ωB97M-V//ωB97X-D3(BJ) gives gaseous Cr(C2H4)(CO)4⁺ (quartet, cation of: tetracarbonyl(ethylene)chromium) (remark: a ground state's spin is unsure) an electronic energy of the S = 1/2 state relative to the S = 3/2 state of 0.08 eV.